When a (10-10) film of Mg5Bi (about 8 Å thick ({11-20} on the underlying hexagonal axes), with Cd for the outermost Mg) is calculated with HSEsol, the calculated band gap Eg is 0.0 eV.

We ran HSE12s on Pd2NiGe4 (C2/m) and found that its calculated band gap Eg is 0.0 eV.